DFT results

orthorhombic Zn5BeSe4Br4 (space group Cmm2, #35) by G0W0 with spin-orbit coupling => calculated energy band gap 3.92 eV
monoclinic ordered Cd0.5Zn0.5P2 (space group Pc, #7) by r2SCAN => net spin moment 0.00 Bohr magnetons per atom
Y3Te2I (space group P-3m1) by r2SCAN+rVV10 => net spin moment 0.00 Bohr magnetons per atom
monoclinic ordered Ge0.75Si0.25S2 (space group Cc, #9) by r2SCAN+rVV10 => lowest zone-center optical phonon frequency 33 cm^-1, frequency of the highest optical mode at the Γ point (LO–TO splitting included) 553 cm^-1, max. principal static dielectric constant εs 6.9
PbV4O12 (space group Pbcn), (101) surface by r2SCAN => E_vac − E_VBM 8.89 eV
monoclinic Y2PaTc2 (space group C2/c, #15) by PBEsol => density ρ 8.99 g/cm3, density of states at the Fermi energy 0.89 per eV per atom
triclinic HfGe4S6 (space group P-1, #2) by r2SCAN+rVV10 => density ρ 4.34 g/cm3, formation energy with respect to competing phases 71 meV/atom, atomisation energy per atom 4.40 eV per atom
PtSn4 (space group Ccce) by r2SCAN => enthalpy of formation -0.22 eV per atom
tetragonal BiAl2Te4 (space group P4/nnc, #126) by DD-r2SCANH with spin-orbit coupling => calculated energy band gap 1.52 eV
tetragonal HfTaTe (space group P4/nmm, #129) by r2SCAN+rVV10 => volume per atom 22.9 Å³ per atom
orthorhombic WSi2 (space group Cccm, #66) by Boltzmann transport in two models of scattering (r2SCAN's bands fitted to HSE06's, with spin-orbit coupling) => two-signed Seebeck coefficient at 600 K 66 μV K⁻¹
tetragonal Cu4Si5S8 (space group I-4m2, #119) by HSE06 => volume per atom 18.8 Å³ per atom
cubic Cu3AsO3 (space group I-43d, #220) by r2SCAN+U => volume per atom 14.5 Å³ per atom
trigonal YCrWO6 (space group P312, #149) by r2SCAN => bulk elastic modulus 166 GPa
trigonal CuSbTe2 (space group P3m1, #156) by r2SCAN's bands fitted to HSE06's (with spin-orbit coupling) => SOC-included HSE06 gap of the input bands 0.34 eV
monoclinic Bi2(CO3)3 (space group Cm, #8) by HSE06 => calculated minimum direct band gap 4.35 eV
Si3As2S3 (space group Imm2), temperature: 300, carriers: holes, doping: 19 by phonons at Γ and the response to a field (r2SCAN+rVV10) => ε_static as supplied to AMSET 9.8, polar phonon effective energy ħω_eff 43 meV
orthorhombic NaTiOF3 (space group Ama2, #40) by r2SCANh => calculated minimum direct band gap 4.97 eV, density ρ 3.01 g/cm3, formation energy with respect to competing phases 57 meV/atom
orthorhombic RbSr10PbSb9 (space group Iba2, #45) by HSE06 => calculated energy band gap 0.62 eV
orthorhombic BiScTe3 (space group Pnma, #62) by HSE06+D3 => volume per atom 30.7 Å³ per atom
orthorhombic MgGeN2, temperature: 300 by Boltzmann equation in r2SCAN => average κL (r2SCAN, 300 K) 65.4 W m⁻¹ K⁻¹, lowest directional κL at 300 K (r2SCAN, phonon BTE) 62.60 W m⁻¹ K⁻¹, κL anisotropy (max/min) at 300 K from the r²SCAN phonon BTE 1.08, average phonon linewidth-to-frequency ratio at 300 K from the Boltzmann transport equation with r2SCAN 0.41 %, Wigner coherence term as a fraction of the total lattice thermal conductivity at 300 K (r2SCAN, Boltzmann transport) 0.40 %
tetragonal CaLaHOCl2 (space group P4/nmm, #129) by r2SCAN => volume per atom 18.4 Å³ per atom
Cu2TiSe3 (space group C222), temperature: 600, bands: hse06, carriers: holes, doping: 19 by perturbation theory (r2SCAN) => high-frequency dielectric constant ε∞ used in the AMSET calculation 8.8
trigonal K2LaS2 (space group P-3m1, #164) by r2SCAN => density ρ 2.55 g/cm3, atomisation energy per atom 4.04 eV per atom, density of states at the Fermi energy 0.402 per eV per atom